Simulation summary

When Au2 Bi1 Zn2 (I4/mmm) is calculated with r²SCAN, the main component V_zz of the EFG tensor at Au is -17.8 ×10²¹ V/m², the EFG asymmetry (Au) is 0.00, the Au quadrupolar coupling magnitude is 235 MHz and the highest NQR transition frequency for Au is 118 MHz.
When Ge1 Ir2 La4 (I-42d) is calculated with r²SCAN, the main component V_zz of the EFG tensor at Ir is -31.2 ×10²¹ V/m² and the EFG asymmetry (Ir) is 0.23.
We ran HSE06 on Ba1 Ni1 S3 Ta1 (P21/m) and found that its calculated bandgap energy is 0.68 eV.
We ran r2SCAN with HSE06 band edges on Mn on Ti's site in Ti3O3N2 (Cm) (site 2a at 0.73 0 0.89) (remark: further charges may be stable) and found that its ε(+/3+) − E_v is 0.76 eV.
When Mn2FeIrP2 (Pmc21) is calculated with r²SCAN, the main component V_zz of the EFG tensor at Ir is -4.87 ×10²¹ V/m², the EFG asymmetry (Ir) is 0.02, the Ir quadrupolar coupling magnitude is 96.0 MHz and the highest NQR transition frequency for Ir is 48.0 MHz.
We ran r2SCAN+rVV10 on Mg1 Mn3 Se4 (Pmn21) and found that its u_rms(Mg) along a at 298 K is 0.134 angstrom, its rms displacement of Mg along the b axis at 298 K is 0.135 angstrom, its r.m.s. amplitude of thermal vibration of Mg along the c-axis at T = 298 K is 0.138 angstrom, its u_rms(Mn) along a at 298 K is 0.133 angstrom, its rms displacement of Mn along the b axis at 298 K is 0.134 angstrom and its r.m.s. amplitude of thermal vibration of Mn along the c-axis at T = 298 K is 0.136 angstrom.
When an Ag interstitial in Ta2O5 glass is calculated with HSE06 (remark: this method failed its lab check; a learned potential made the glass; the carrier often lies away from the defect), the standard deviation of the thermodynamic transition level ε(+3/+2) with respect to the VBM, over sites is 0.53 eV and the standard deviation of the thermodynamic transition level ε(+3/+1) with respect to the VBM, over sites is 0.24 eV.
We ran r²SCAN on ordered Cd0.8Zn0.2O (I4) and found that its one-dimensional rms displacement of Cd atoms at 298 K is 0.078 angstrom, its one-dimensional rms displacement of Zn atoms at 298 K is 0.095 angstrom and its one-dimensional rms displacement of O atoms at 298 K is 0.095 angstrom.
When wilkmanite (Ni3Se4) (C2/m) is calculated with r2SCAN with spin–orbit coupling, the magnetic anisotropy constant K is 0.91 MJ/m³ and the magnetocrystalline energy is 0.23 meV per magnetic atom.
We ran r2SCAN shifted to the HSE06 gap on Ag2 F7 Sn1 (C2/c) and found that its direct optical absorption coefficient α at λ = 589 nm is 8.5 per μm.
When Br6 Hg1 Sr1 Tl2 (R3) is calculated with r2SCAN+rVV10, the Hg quadrupolar coupling magnitude is 32.8 MHz and the highest NQR transition frequency for Hg is 16.4 MHz.
We ran r²SCAN on Au1 Hf1 N1 (R-3m) and found that its main component V_zz of the EFG tensor at Au is -10.4 ×10²¹ V/m², its EFG asymmetry (Au) is 0.00, its Au quadrupolar coupling magnitude is 138 MHz, its highest NQR transition frequency for Au is 69.0 MHz and its main component V_zz of the EFG tensor at Hf is 18.1 ×10²¹ V/m².
We ran r2SCAN with spin–orbit coupling on Cr1 Mn5 (Cmmm) and found that its magnetic anisotropy constant K is 0.094 MJ/m³ and its magnetocrystalline energy is 0.0087 meV per magnetic atom.
We ran r2SCAN with spin–orbit coupling on FePd4Zn3 (P4/mmm) and found that its magnetic anisotropy constant K is -0.41 MJ/m³ and its magnetocrystalline energy is -0.29 meV per magnetic atom.
We ran r2SCAN+rVV10 on Br2 Cl3 Pu1 (Cm) and found that its electron density-of-states effective mass is 14 m_e, its N_c at 300 K is 1.3e+21 per cm³, its gap to the next-higher conduction band in the same spin channel is 0.02 eV, its effective hole mass is 16 m_e, its density of states effective mass of holes is 15 m_e and its effective valence band density of states (300 K) is 1.5e+21 per cm³.
When Co2 La3 Mg3 (C2/m) is calculated with r²SCAN, the mean Co spin moment together with the spin it induces in its surroundings is 0.52 μB.
We ran r2SCAN+rVV10 on C26H22Cl2IrN6 (P-1) and found that its d_NN(Ir–Cl) is 2.35 angstrom.
When Au1 Rb1 Te1 (P63/mmc) is calculated with r2SCAN+rVV10, the main component V_zz of the EFG tensor at Au is 40.1 ×10²¹ V/m² and the EFG asymmetry (Au) is 0.00.
When the junction between Al0.5Ga0.5As0.3125P0.6875 and In0.3125Al0.5Ga0.1875P, (001) orientation, at the in-plane lattice constant of GaAs is calculated with HSE06 with spin–orbit coupling, the conduction band offset E_c(In0.3125Al0.5Ga0.1875P) − E_c(Al0.5Ga0.5As0.3125P0.6875) is 0.080 eV.
We ran r2SCAN with spin–orbit coupling on Al1 Fe2 (Cmcm) and found that its orbital moment μ_L of Al for spins parallel to the a axis is -0.002 μB and its orbital moment μ_L of Al for b-axis magnetisation is -0.002 μB.
We ran r2SCAN+rVV10 on the 197Au Mössbauer parameters of Au1 Bi6 Pt1 (R-3) and found that its quadrupolar splitting for Au is 1.24 mm/s, its main component V_zz of the EFG tensor at Au is 11.7 ×10²¹ V/m² and its EFG asymmetry (Au) is 0.00.
When the 197Au Mössbauer parameters of Au2 Ga3 La1 (P6/mmm) is calculated with r²SCAN, the quadrupolar splitting for Au is -1.42 mm/s, the main component V_zz of the EFG tensor at Au is -13.4 ×10²¹ V/m² and the EFG asymmetry (Au) is 0.00.
When Co1 Fe4 Pt1 Si2 (P-4m2) is calculated with r²SCAN, the main component V_zz of the EFG tensor at Pt is 3.86 ×10²¹ V/m² and the EFG asymmetry (Pt) is 0.00.
When F1 H6 Na1 O6 Te1 (R3) is calculated with r2SCAN+rVV10, the one-dimensional rms displacement of Na atoms at 0 K is 0.068 angstrom, the one-dimensional rms displacement of H atoms at 0 K is 0.127 angstrom, the one-dimensional rms displacement of Te atoms at 0 K is 0.034 angstrom, the one-dimensional rms displacement of O atoms at 0 K is 0.063 angstrom and the one-dimensional rms displacement of F atoms at 0 K is 0.068 angstrom.